Computed values

PBEsol gives MnNiSSe [No. 26] ([100] axis strained uniaxially by +0.5%) a net magnetic moment μ of 0.75 Bohr magnetons per atom.
PBEsol gives manganese diboride (MnB2) [No. 191] (remark: not the ground state) a net magnetic moment μ of 0.58 Bohr magnetons per atom. In the lab, it shows a saturation moment per atom of 0.0633 μB (AlB2 type).